First-principles data

DFT (r2SCAN) run on Mo1 Pb1 Sn1 (Ima2) finished: mean distance from Pb to its 15 nearest neighbours = 3.344 Å